Computed values

| Crystal | Space group | System | Functional | Remark | Result |
|---|---|---|---|---|---|
| Sc substituting for one Ru atom at a depth of 4.6 Å in Ru(10-10) | - | - | r2SCAN+rVV10 on rescaled rev-vdW-DF2 geometries | the same calculation in rev-vdW-DF2 missed its lab check on pure metals | ΔE_sub (Sc from Sc(s), Ru to Ru(s)) -0.32 eV |
| reaction WO2Cl2(g) + 8/3 BH3(g) → W(s) + 2/3 BCl3(g) + 2 BH2OH(g) + H2(g) | - | - | rev-vdW-DF2 | this method missed its lab check, putting depositions too far uphill | ZPE-uncorrected reaction energy (electronic energies only) -3.70 eV; reaction free energy at 200 °C with each gas at 1 bar -3.36 eV; reaction free energy at 300 °C with each gas at 1 bar -3.33 eV; reaction free energy at 400 °C with each gas at 1 bar -3.30 eV |
| InGaZnO4 | P2/m | Ga on Zn's site next to W on In's site, with its cations ordered, on the In site with 6 O neighbours at a mean 2.19 Å, net spin 1 μB at charge +3 and 2 μB at charge +2 | HSE06 hybrid DFT | the pair isn't bound at some charges; from an extrapolated curve; such barriers missed their lab check, and real ones can be far lower | classical electron capture barrier at charge +3 from the configuration coordinate diagram 0.02 eV; Marcus barrier for electron capture in charge state +3 0.02 eV; classical activation energy for hole capture at charge +2, from the CC diagram 0.59 eV; ΔEb for h⁺ capture (Marcus), initial charge state +2 0.50 eV |
| the reaction MoOCl4* → MoCl4* + O* on Mo(321) precovered with 7.2 CH3 per nm² | - | 1.11 nm² cell | r2SCAN+rVV10//rev-vdW-DF2 | the same calculation in rev-vdW-DF2 missed its lab check on clean surfaces' barriers; the barrier may be too high, as the path starts above the reactants' lowest state; the layer rearranges into a higher form than its reference, and a lower one may exist; the search may have missed a lower arrangement of the layer; any barrier to entering the layer is left out | transition-state energy relative to the gas-phase reactant -2.17 eV |
| NiCl2(10-14) slab | - | reaction Ni(CH3COO)2* → Ni vacancy + Ni(CH3COO)2(g) at a top Ni atom (originally bonded to 5 Cl), 1.44 nm² cell | r2SCAN+rVV10 | not checked against measurements; a structure isn't fully relaxed; another spin state is close in energy | energy cost of releasing the etch product from the surface into the gas phase 3.15 eV |
| hydroxylated monoclinic ZrO2(001) slab carrying 7.5 bridging OH groups per square nanometer | - | band of the O-H stretch of weakly hydrogen-bonded OH bonded to two Zr (2 modes per cell) at the reacting site after the step O-H* + HfCl4 → O-HfCl3* + HCl, 1.1 nm² cell | r2SCAN+rVV10 | such values missed their lab check in r2SCAN+rVV10; the product may have lower forms; rough for a hydrogen-bonded group | anharmonic frequency (Morse estimate) 3531 cm⁻¹ |
| clean β-Si3N4(0001) surface | - | C atom (bonded to 3 H and C; 1.8 Å above the adsorbate-free surface's top heavy atom) of intact adsorbed Ti(OiPr)4, coverage 0.67 per nm² | r2SCAN+rVV10 | the surface is metastable, as it has a lower form | shortest C–H bond 1.09 Å; length of the longest carbon–hydrogen bond 1.13 Å; bond distance R(C–C) 1.52 Å |
| one Re atom on free-standing monolayer 1H-WSe2 with two neighbouring Se vacancies in the upper face | - | - | r2SCAN+rVV10 | not checked against measurements; assumes that the spin changes freely; leaving the opening costs more | Eb(top→bottom) through the sheet, referenced to the landing site 1.62 eV; activation energy for passing through the sheet from below, starting from the landing site 1.14 eV |
| a single Ti adatom on Pt(111) under 3% of biaxial tension | - | - | RPBE | not checked against measurements | lowest hopping diffusion barrier 0.354 eV; energy barrier for the exchange mechanism with a surface atom 0.432 eV |
| rock-salt MgO with 2 Al on Mg sites and 1 Mg vacancy in a 16-formula-unit supercell | - | lowest arrangement found, stress-free, space group I4/mmm, pseudocubic axes a ≤ b ≤ c | r2SCAN+rVV10 | this method missed its lab check | soft-mode frequency ωs in the a direction 139 cm⁻¹; soft-mode frequency ωs in the b direction 304 cm⁻¹; soft TO mode frequency for E ∥ c 304 cm⁻¹; ratio of the soft-mode dielectric strength to the ionic permittivity along a 0.77; soft-mode fraction of the ionic dielectric constant along b 0.11; soft-mode share of the c-axis lattice permittivity 0.11 |
| ordered GeSe0.75S0.25 | P-1 | substitutional Bi on the Se site (Bi_Se), an ordered alloy, on the 2i site with 3 Ge neighbours at a mean 2.57 Å, with the pure elements as reservoirs | r2SCAN+rVV10 with HSE06 band edges | not checked against measurements | defect formation energy E^f for a mid-gap Fermi level 1.71 eV; thermodynamically stable charge state at EF = E_VBM + Eg/2 -1 e |
| the reaction Rh(MeCp)(chd)* → Rh(chd)* + (MeCp)* on Rh(111) precovered with 1.3 (MeCp) per nm² | - | 1.57 nm² cell, chd: 1,3-cyclohexadiene | harmonic transition-state theory on RPBE//rev-vdW-DF2 | the saddle is mainly another motion than the bond's breaking; may be too fast, as any rise to the separated fragments isn't counted; the reactant is unbound in this method, so this means little | log₁₀ of the forward rate constant kf (s⁻¹) at 200 °C 1.4; log₁₀ of the forward rate constant kf (s⁻¹) at 300 °C 3.2; log₁₀ of the forward rate constant kf (s⁻¹) at 400 °C 4.4 |
| thermal ALD of ScSi on Sc/Si-terminated ScSi(010) (axes c < a < b) from ScBr3, then SiH3CH3 | - | doses: 10 Pa for 2 s then 100 Pa for 10 s, with 5 s purges | a mean-field microkinetic model on RPBE//rev-vdW-DF2 (worse than guessing on published processes) | this model missed its lab check; the model has no silicide that is richer in Si; no growth of ScSi, with solid C favoured; that may be false, as this functional puts deposition too far uphill | net GPC (Sc, 100 °C) 0.00 atoms/nm² |
| clean Si0.25Ge0.75(001)-2×1 | - | band of the rock of SiH3 bonded to Si (2 modes per cell) at the reacting site after the step Si2H6(g) → Si2H5* + H* (at the two atoms of one dimer (bare Si and bare Si)), 2.5 nm² cell | r2SCAN+rVV10 | not checked against measurements; the product may have lower forms | surface-normal component of the infrared intensity per cell 4.6 km/mol |
| iodine transfer from adsorbed SiI2 to the Si-terminated (10-11) surface of hexagonal MoSi2 to form adsorbed SiI | - | - | RPBE//rev-vdW-DF2 | the surface itself rearranges | ETS − EIS, with the adsorbed reactant as initial state 0.06 eV |
| SiO2 on Si(001) | - | O atom (bonded to 2 Si at 1.58 to 1.68 Å with an angle of 159°; 2.6 Å from the defect's centre; 0.6 Å into the amorphous SiO2 from the interface) at a regular Si-Si bond with added F (charge +1; 0.2 Å into the amorphous SiO2 from the interface) in a stack | HSE06 hybrid DFT | one small model of the interface | ground-state O partial charge from intrinsic atomic orbitals -0.88 e |
| cubic Y2O3 | - | substitutional Ge on the Y site paired with substitutional Zr on the Y site (Ge_Y–Zr_Y), charge 0, on the Y site with 6 O at 2.28 Å and the Y site with 6 O at 2.25 to 2.33 Å | r2SCAN meta-GGA | - | Q_Y (Bader, single atom at r = 4.5 Å from the defect centre) 2.20 e; Q_Y (Bader, single atom at r = 4.6 Å from the defect centre) 2.19 e; Q_Y (Bader, single atom at r = 5.2 Å from the defect centre) 2.20 e |
| BaF2(111) slab | - | reaction Ba* + F* + Si(CH3)3(OCH3)(g) → Ba(OCH3)* + SiF(CH3)3(g) at a top Ba atom (originally bonded to 7 F), 1.48 nm² cell | ωB97M-V//r2SCAN+rVV10 | not checked against measurements | reaction energy ΔE for taking up the ligand 0.39 eV |
| ZB InAs | - | substitutional Au on the In site (Au_In), neutral, 2 unpaired electrons, 1e20 defects/cm³ | HSE06 (partly with r2SCAN force constants) + T-matrix and Boltzmann transport | the same calculation in r2SCAN missed its lab check; leaves out scattering by the defect's spin or reorientation; from a small supercell, whose images affect the defect strongly | avg. phonon-defect scattering rate (ΔIFC only, f = 0.5 THz) 2.0 ns⁻¹; avg. phonon-defect scattering rate (ΔIFC only, f = 1 THz) 170 ns⁻¹; avg. phonon-defect scattering rate (ΔIFC only, f = 1.5 THz) 57 ns⁻¹; avg. phonon-defect scattering rate (ΔIFC only, f = 2 THz) 60 ns⁻¹ |
| hydroxylated monoclinic HfO2(001), with 7.6 bridging OH per nm², after adding 7.6 HF per nm² | - | one impact of a neutral 50 eV Ar atom, incident along the normal, aimed at a point 0.1 Å from the highest Hf atom, on a line that passes 0.70 Å from F at the top and 1.99 Å from H at the top, slab at 0 K, depths below the host's highest atom, negative above it | r2SCAN molecular dynamics | one trajectory, not a mean | instantaneous penetration depth of the projectile at 26.4 fs -0.03 Å; instantaneous penetration depth of the projectile at 41.7 fs 0.14 Å; instantaneous penetration depth of the projectile at 66.4 fs -0.84 Å; instantaneous penetration depth of the projectile at 91 fs -2.02 Å; instantaneous penetration depth of the projectile at 112.7 fs -3.16 Å; instantaneous penetration depth of the projectile at 134.3 fs -4.31 Å |
| gaseous Pd(CO)3 | - | name: tricarbonylpalladium | CCSD(T)//ωB97X-D3(BJ) | not checked against measurements | vertical ionisation energy (VIE) 9.09 eV; adiabatic ionization energy (AIE) 8.27 eV; vertical electron affinity (VEA) 0.57 eV; adiabatic electron affinity 0.76 eV; vertical detachment energy of the anion 0.83 eV |
| α-cristobalite SiO2(101) with 4.9 NH2 per 100 Å² | - | etch step (*O)3Si(NH2) + HF(g) → (*O)3SiF + NH3(g) (HF replacing NH2), 1.63 nm² cell | HSE06-D3(BJ)//r2SCAN+rVV10 with a ωB97M-V cluster correction | r2SCAN+rVV10 missed its lab check on barriers; the surface is metastable, as it has a lower form | E(TS) − E(adsorbed reactants) 0.97 eV; relative TS energy (separated reactants = 0) 0.36 eV; Ea,rev (from adsorbed products) 1.38 eV |
| alpha-GaN | - | substitutional F on the N site paired with a vacant Ga site (F_N–Va_Ga), in its lowest form at each charge | r2SCAN meta-GGA | not checked against measurements | relaxation volume at charge -1, Fermi level at the top of the valence band 4.1 Å3; trace of the relaxation volume tensor for q = -1, EF at the CBM -1.7 Å3; dE_f/dε_∥ ((001) biaxial strain, tension positive, charge state -1, EF = E_VBM) -60 meV/%; minimum ∂E_form/∂ε over orientations, uniaxial tension along [100] with lateral relaxation, charge state -1, Fermi level at Ev -21 meV/%; formation energy change per unit tensile strain under [100] uniaxial stress, highest value over orientations, q = -1, EF at the valence band maximum -20 meV/% |
| the reaction Ni(acac)2* + H* → Ni(acac)* + Hacac* on Ni/Si-terminated NiSi(010) (axes b < a < c) | - | Hacac: acetylacetone (enol), acac: acetylacetonate | rev-vdW-DF2 | this method puts whole depositions too far uphill | ΔE_rxn (species adsorbed separately) -0.47 eV |
| sinoite (Si2N2O) | - | substitutional F on the O site paired with substitutional F on the O site (F_O–F_O), in its lowest form at each charge | HSE06 hybrid DFT | the pair may not be bound; not checked against measurements | formation energy change ΔE_form at the VBM for defect charge -2 and a -1.5% hydrostatic change in cell volume -96 meV; formation energy change ΔE_form at the VBM for defect charge -2 and a +1.5% hydrostatic change in cell volume 124 meV; formation energy at -2% (001) biaxial strain relative to the unstrained crystal, charge state -2, Fermi level at the valence band maximum -404 meV; formation energy at +2% (001) biaxial strain relative to the unstrained crystal, charge state -2, Fermi level at the valence band maximum 500 meV; formation energy relative to the unstrained crystal at -1% strain under [100] uniaxial stress, charge -2, Fermi energy at the valence band edge -164 meV; formation energy relative to the unstrained crystal at +1% strain under [100] uniaxial stress, charge -2, Fermi energy at the valence band edge 148 meV |
| reaction Ru(EtCp)2* → Ru(EtCp)* + (EtCp)* on Al/Ru-terminated RuAl(110) | - | - | harmonic transition-state theory on RPBE//rev-vdW-DF2 | the saddle is mainly another motion than the bond's breaking | log₁₀(k_−1/s⁻¹), reverse step, per site with θ = 1 for each reacting adsorbate, T = 300 °C -15.8; reactive sticking coefficient at 300 °C (log10) -27.7 |
| clean RuO2(110) surface | - | ordered monolayer of the amine C4H11N (R-NH2 → RNH2*, R = butyl), 3.4 molecules per nm², 2 per cell | optB88-vdW on rev-vdW-DF2 geometries | not checked against measurements; r2SCAN+rVV10's magnetism here may be an artefact; without spin, though the layer may be magnetic | ΔE_rxn per molecule (vs uncoated surface + gas, negative if favourable) -2.35 eV |
| zinc blende GaN with Be on 12.5% of the cation sites and Ti on 12.5% of the cation sites | - | stress-free, one quasi-random Ga36Be6Ti6N48 cell | r2SCAN+rVV10 | - | effective coordination number of Ga 4.0; average first-shell bond length of Ga 1.941 Å; effective coordination number of Ti 4.0; average first-shell bond length of Ti 1.918 Å; effective coordination number of Be 3.9; average first-shell bond length of Be 1.809 Å |
| silicon on the gallium site near the interface of Si3N4 on polar-face Al0.25Ga0.75N | - | 5.8 Å into the Al0.25Ga0.75N from interface 1, the metal face, (0001), of Al0.25Ga0.75N against Si3N4, at a site bonded to 4 N | r2SCAN meta-GGA | one site in one model; shallow levels aren't counted | stable charge state for EF from EV to EC in Al0.25Ga0.75N 1 e |
| one He atom on free-standing single-layer 1H-MoSe2 bearing one top-face O-for-Se substitution | - | - | RPBE-D3(0) on r2SCAN+rVV10 geometries | r2SCAN+rVV10 missed its lab check on the few such cases measured; partly strain, at r2SCAN+rVV10's lattice constant | energy at the top of the permeation barrier, measured from the gas-phase level 4.91 eV; activation energy Ea for passing through the sheet, starting from the upper-side physisorption well 4.95 eV |
| solid Fe(C6H6NO2)3 (C6H6NO2 has SMILES CC(=O)C(C#N)=C(C)[O-]) | - | molecular crystal, space group P21/c, 8 formula units per primitive cell | rev-vdW-DF2 | - | volumetric mass density 1.493 g/cm^3; unit-cell length along the unique axis 12.829 Å |
| HfO2 (polar orthorhombic, No. 29) doped with Ba and Nb on 3.12% and 6.25% of the cation sites respectively | - | stress-free, one quasi-random Hf29Nb2BaO64 cell, uniform polarization reversal through the tetragonal structure | DFT (PBEsol) | not checked against measurements | polarisation switching barrier 61.2 meV per formula unit; ΔE between final and initial polarization states, E_final − E_initial, with dopants kept on their original sites -7.2 meV per formula unit; spontaneous polarization Ps (half the switched charge along c) 54.2 μC/cm2 |